Simulation summary

Q: What does PW6B95-D3(BJ)//ωB97X-D3(BJ) give for the product complex of the gas-phase ligand exchange Ti(CH3)Cl3 + Al(N(CH3)2)3 → Ti(N(CH3)2)Cl3 + Al(N(CH3)2)2(CH3) (singlet state) (remark: not checked against measurements)?
A: The relative enthalpy ΔH at 298 K (isolated reactants taken as zero) is -188.5 kJ mol⁻¹.

Q: What does r²SCAN on r²SCAN+rVV10 geometries give for an Al atom (in AlClHO; bonded to O and Cl, and to 2 O of the surface) of the adsorbed product of the step O-AlCl2* + H2O → O-AlCl(OH)* + HCl (earlier: AlCl3 monomer binds at O-H and loses Cl as HCl) on hydroxylated hexagonal La₂O₃(0001) (10.0 OH/nm²) (coverage = 0.83/nm2) (remark: one of several forms of this termination; the surface is metastable, as it has a lower form; the product may have lower forms)?
A: The ground-state Bader charge of Al is 2.45 e.

Task: estimate the rev-vdW-DF2 result for Ir substituting for one Co atom at a depth of 0.9 Å in Co/Si-terminated CoSi(100) (remark: this method missed its lab check on pure metals).
Answer: impurity segregation energy, E(this site) − E(same site type 4.3 Å deep) -0.52 eV

Task: estimate the r2SCAN result for a Zn atom (bonded to 4 O; 3.57 Å from the defect) at interstitial H (charge -1; as H on metal; nearest metals Zn at 1.7 Å, In at 1.9 Å, Zn at 2.7 Å, Zn at 2.8 Å and Zn at 3.0 Å) in amorphous In-Zn oxide (In:Zn = 1:5) (remark: not checked against measurements; a learned potential made the glass; usually not the lowest form at this charge; includes a lasting rearrangement of the glass; without the cell's charged background, about 0.2 eV higher per unit of positive charge; with the core hole its sign may differ).
Answer: Zn 1s BE shift (initial state only) vs. mean Zn BE of the defect-free film 0.31 eV and Zn 1s binding energy shift in the initial-state approximation, relative to the same atom without the defect 0.08 eV